DFT results

Formula; Space group; Functional; D_calc [g/cm³]
BeHgO2; I-42d; r²SCAN; 9.28
CeS6Sb2Tl2; C2/m; r2SCAN+rVV10; 5.33
Ga2Th3; P4/mbm; r²SCAN; 10.2
Bi2HgSn; Pmmn; r2SCAN+rVV10; 10.5